First-principles data

mixed OH- and H-terminated Si(100)-(2×1), one of each on every dimer, OH all on one side of the dimer row, reaction O-H* + O-AlCl2* → (O)2AlCl* + HCl (later ligand exchange; following O-H* + AlCl3 → O-AlCl2* + HCl; the grafted Al is bonded to one O and one OH of the surface), surface supercell of 1.18 nm² by HSE06-D3(BJ)//r2SCAN+rVV10 (remark: not checked against measurements) => reaction energy (to the separated products) 1.61 eV, reaction energy (to the adsorbed products, before desorption) 1.01 eV, desorption energy of the gaseous product 0.61 eV
non-crystalline Si₃N₄ with 4.3 surface NH₂ and 4.3 surface NH per square nanometer, reaction [C2H3O2]* + HfCp(NMe2)3 → NMe2* + [C2H3O2]Hf(C5H5)(NMe2)2 (HfCp(NMe2)3 = (cyclopentadienyl)tris(dimethylamido)hafnium) at a full inhibitor layer of acetic acid (bound by AcOH + NH2* → C2H3O2* + NH3; 4.3 per nm²), supercell area of 1.16 nm² by HSE06-D3(BJ)//r2SCAN+rVV10 (remark: not checked against measurements; its edge-sharing tetrahedra may be unusually reactive; one patch of a glass that a learned potential made; the slab has a lower form) => reaction energy (from the separated reactants to the adsorbed products) -1.11 eV, reaction energy (from the separated reactants to the separated products) -0.67 eV
the reaction Al(CH3)3Cl* + Rh(PF3)2* → Rh(CH3)(PF3)2* + Al(CH3)2Cl* on Rh(111) by r2SCAN+rVV10//rev-vdW-DF2 (remark: this method puts whole depositions too far uphill; a pose with a barely broken bond is lower; the slab's lower magnetic state isn't used) => reaction energy (each species adsorbed separately) -1.54 eV
dissociation of adsorbed CH₃CHCH into adsorbed CH₃CCH and an adsorbed H atom on Al-terminated γ-TiAl(110) by optB88-vdW//rev-vdW-DF2 (remark: not checked against measurements) => reaction energy (each species adsorbed separately) -0.62 eV
dissociation of adsorbed SiF₂I₂ into SiF₂I* and I* on Si-terminated CoSi₂(111) by r2SCAN+rVV10//rev-vdW-DF2 (remark: not checked against measurements) => reaction energy (each species adsorbed separately) -1.60 eV
reaction Ru(dmpd)* → Ru(CH3C(CH)CHC(CH2)CH3)* + H* on Ru(0001), dmpd: 2,4-dimethylpentadienyl by rev-vdW-DF2 (remark: this method puts whole depositions too far uphill) => reaction energy (each species adsorbed separately) -0.36 eV
loss of one H atom from adsorbed CH₃ to the Ir(111) surface, leaving CH₂* and H* by RPBE//rev-vdW-DF2 (remark: not checked against measurements) => reaction energy (each species adsorbed separately) 0.06 eV
bare TiN(100), reaction [C4H9S]* + Ru(dmbd)(CO)3 → [C4H9S]Ru(dmbd)(CO)2* + CO (Ru(dmbd)(CO)3 = tricarbonyl(2,3-dimethylbutadiene)ruthenium) at a full inhibitor layer of butanethiol (bound by BuSH → C4H9S* + ½ H2; 5.6 per nm²), less one molecule per cell,, 1.78 nm² cell by optB88-vdW//r2SCAN+rVV10 (remark: not checked against measurements; a spectator ligand has slipped on or left its metal; the reference layer relaxed to a lower form) => reaction energy (from the separated reactants to the adsorbed products) 1.79 eV
the reaction cyclo[CH(SiH)CHCHCHCH]* → cyclo[CH(Si)CHCHCHCH]* + H* on Si-terminated C54-TiSi2(111) by r2SCAN+rVV10//rev-vdW-DF2 (remark: not checked against measurements) => reaction energy (each species adsorbed separately) 0.03 eV
the reaction Al(CH3)2* + CuCl* → Al(CH3)2Cl* + Cu* on Al-terminated θ-CuAl2(001) by RPBE//rev-vdW-DF2 (remark: this method puts whole depositions too far uphill; the surface itself rearranges) => reaction energy (each species adsorbed separately) -0.28 eV
methylated amorphous SiO₂ with 2.8 Si-CH₃/nm² and 1.4 OH/nm² (model of SiOCH), reaction O-H* + MoO2Br2 → O-MoOBr2(OH)*, supercell area of 1.45 nm² by rev-vdW-DF2//r2SCAN+rVV10 (remark: not checked against measurements; one patch of a glass that a learned potential made; the slab may have a lower form) => reaction energy (from the separated reactants to the adsorbed products) -0.34 eV
wurtzite-type CoO(0001) surface with a bridging OH coverage of 5.7 nm⁻² (model of the native oxide of Co), reaction HfCl4 → HfCl3* + Cl* at a full inhibitor layer of aniline (bound by aniline + OH* → C6H6N* + H2O; 3.6 per nm²), supercell area of 1.40 nm² by optB88-vdW//r2SCAN+rVV10 (remark: not checked against measurements; other bonds change too; this method nearly closes the oxide's gap) => reaction energy (from the separated reactants to the adsorbed products) -2.98 eV
reaction Ti(N(CH3)2)3(Cp)* → Ti(CH3NCH2)(N(CH3)2)2(Cp)* + H* on Al-terminated Al3Ti(110) by RPBE//rev-vdW-DF2 (remark: this method puts whole depositions too far uphill) => reaction energy (each species adsorbed separately) 1.06 eV
elementary step MoOCl₂* + * → MoCl₂* + O* on tetragonal MoSi₂(112) with Si termination by optB88-vdW//rev-vdW-DF2 (remark: this method puts whole depositions too far uphill) => reaction energy (each species adsorbed separately) -0.62 eV
surface reaction Al(CH₃CH(CH₂)CH₃)2(Me-amd)(ads) → Al(CH₃CH(CH₂)CH₃)(Me-amd)(ads) + CH₃CH(CH₂)CH₃(ads) on Al/Rh-terminated RhAl(110), Me-amd: N,N'-dimethylacetamidinate by r2SCAN+rVV10//rev-vdW-DF2 (remark: this method puts whole depositions too far uphill) => reaction energy (each species adsorbed separately) -0.34 eV
W(110) (clean surface), reaction Hf(NMe2)4 → Hf(NMe2)3* + NMe2* (Hf(NMe2)4 = tetrakis(dimethylamido)hafnium) at a full inhibitor layer of trimethylamine (bound by NMe3 → C3H8N* + ½ H2; 3.4 per nm²), supercell area of 1.48 nm² by r2SCAN+rVV10 (remark: not checked against measurements; the inhibitors move aside, over an unknown barrier) => reaction energy (from the separated reactants to the adsorbed products) 2.07 eV